Computed values

an O vacancy near the interface, SiO2 on Si3N4 (interface 1, depth 5.1 Å into a-SiO2, 2 silicon neighbors) was studied in HISS (remark: one site in one model; a metastable level in HSE06; includes a wider rearrangement of the stack; not converged with the cell's size; the same calculation in HSE06 missed its lab check), where its transition level above valence band of amorphous Si3N4 (+2/+1) equals 1.36 eV.